Computed values

crystal & symmetry & case & experiment & theory & remark & result \\
\hline
MgCoF6 & R-3 & - & - & HSEsol & - & formation enthalpy -2.47 eV/atom \\
calcium-intercalated graphite (CaC6) & - & - & band gap 0 eV (a metal, no gap) & r2SCAN & - & calculated band-gap energy 0.00 eV \\
CuAl3As2Se2 & P-4m2 & - & - & r²SCAN+rVV10 & - & bulk elastic modulus 76 GPa \\
B2 FeCo & Pm-3m & - & - & Meep, on r²SCAN & - & polarization extinction ratio (PER) of the wire grid at 365 nm 39.3 dB; TM transmittance of the wire-grid polarizer at 365 nm 66 % \\
InAlSeS2 & Cc & - & - & r2SCAN & - & formation enthalpy -0.93 eV/atom \\
trirutile Cr2WO6 & - & - & - & Meep, on r²SCAN+U with the gap of HSE06 & - & polarization extinction ratio (PER) of the wire grid at 193 nm 35.9 dB; TM transmittance of the wire-grid polarizer at 193 nm 27 % \\
MnNi4Zn3 & I4/mmm & - & - & r2SCAN & - & hyperbolic window width ΔE 0.00 eV; C* (CIE L*C*h) 7; lightness L* 81; colour coordinate a* 0.00; CIELAB yellow-blue coordinate b* 7; lowest of the three principal plasma energies 3.88 eV \\
Ba2TeCl2 & P-3m1 & - & - & r2SCAN & - & lattice thermal conductivity along the a axis at 300 K from the Boltzmann transport equation with r2SCAN 2.61 W/m-K; phonon thermal conductivity along b at 300 K from r²SCAN Boltzmann transport calculations 2.61 W/m-K; phonon thermal conductivity along the c axis at 300 K from r2SCAN Boltzmann transport calculations 2.73 W/m-K; r2SCAN BTE mean free path Λ50 at 50% thermal conductivity accumulation at 300 K 22.3 nm; r2SCAN-BTE orientationally averaged lattice thermal conductivity at 300 K in the isotopically pure limit 2.67 W/m-K; fractional four-phonon contribution to the inverse lifetime of heat-carrying phonons at 300 K from Boltzmann transport theory at the r2SCAN level 10.3 % \\
Pa3Al & I4/mmm & - & - & r2SCAN & - & atomic volume 22.8 Å³ per atom \\
SiSeS & P2_1/c & - & - & r²SCAN, of the electrons alone, at long wavelengths & - & refractive index anisotropy (Δn) 0.350; refractive index 2.179 \\
beta′-molybdic anhydride & P2_1/c & - & - & r2SCAN & - & magnetic moment 0.00 μB per atom \\
TiGe7O16 & Immm & - & - & HSE06 & without LO-TO splitting & top zone-centre optical mode 870 1/cm \\
Sc2BiSe & R-3m & (10-14)-oriented surface & - & r²SCAN+rVV10 & - & electron work function 3.59 eV \\
SnP4O12 & Pbcn & - & - & r2SCAN & - & magnetic moment 0.00 μB per atom \\
AgZnGaTe3 & Cm & (112) surface & - & r²SCAN+rVV10 & - & surface energy γ 0.41 J/m2 \\
hexagonal La2O3 & P-3m1 & - & formation enthalpy -1799 kJ/mol, or -3.7291 eV/atom (298 K) & r2SCAN & - & formation enthalpy -3.68 eV/atom \\